Computed values

| Crystal | Space group | Method | vt (polycrystal) [km/s] | Debye temperature ΘD from the average sound velocity [K] |
|---|---|---|---|---|
| triclinic Rb2InBiBr4Cl2 | P1, #1 | PET-MAD-S 1.6 (machine-learned potential) | 1.083 | 107.8 |
| orthorhombic TaMoAu2 | Cmmm, #65 | PBEsol | 2.155 | 284.1 |
| triclinic InPSSe3 | P1, #1 | r2SCAN | 1.706 | 185.9 |
| tetragonal ordered Sr0.5Ca0.5La2InN | I4/mmm, #139 | HISS | 2.880 | 316.3 |
| orthorhombic La2Ag4ZnIn3 | Amm2, #38 | r2SCAN | 1.459 | 170.9 |
| Pt2Cu3Ni3 | Fmmm | MACE-MPA-0 (machine-learned potential) | 2.344 | 336.8 |
| monoclinic K2MgGeSe2S2 | C2, #5 | PET-MAD-S 1.6 (machine-learned potential) | 2.184 | 245.0 |
| monoclinic LiAg2Ga3O6 | C2/m, #12 | PBEsol | 2.593 | 383.7 |